## C54 titanium digermanide(010) slab (Fddd, no. 70), film thickness 10.8 Å
WC results
work function: 4.6 eV

## AlZnPd4(100) slab (Pmn2_1, no. 31), film thickness 4.1 Å
PBE results
work function: 4.5 eV

## cobalt monoboride(001) slab (Pnma, no. 62), film thickness 3.9 Å
PBEsol results
work function: 5.3 eV

## NbTi2Hf2N5(010) slab (Imm2, no. 44), film thickness 8.8 Å
r2SCAN results
work function: 2.5 eV

## WGeSi(110) slab (I4mm, no. 107), film thickness 11.5 Å
PBEsol results
work function: 4.4 eV

## D03 NiFe3(110) slab, film thickness 7.9 Å
LDA results
work function: 4.9 eV

## VSi2 (Fddd), (001) surface, 12.5 Å film
LDA results
work function: 4.4 eV
observed: VSi2 (P6222): work function = 3.2 eV (298 K)

## monoclinic cobalt monogermanide(110) slab, film thickness 3.6 Å
RPBE results
remark: doubtful
work function: 4.4 eV

## Pt2V, film, in (001) orientation,, film thickness ~13 Å
PBE results
work function: 5.2 eV

## SnHfSe2Te2 (Pm, no. 6), isolated sheet, 1 monolayer
PBE+D3(BJ) results
remark: doubtful
work function: 5.3 eV

## Al3Ag2Co2(010) slab (Cm, no. 8), film thickness 4.3 Å
PBE results
work function: 4.2 eV

## MoWNb(100) slab (Fmm2, no. 42), film thickness 7.9 Å
PBEsol results
work function: 4.1 eV